Computed values

## 2H-MoSe2
r2SCAN+rVV10 results
ρ: 6.72 g/cm³
energy relative to competing phases: 6 meV atom⁻¹
cohesive energy E_c: 4.55 eV/atom
measured: density 6.9806 g/cm³ (hexagonal, single crystal), cohesive energy 4.55 eV per atom (heats of formation)

## BeCdSn2P4 in I-4, (114) surface
r2SCAN+rVV10 results
remark: may be polar
surface energy: 1.0 J/m2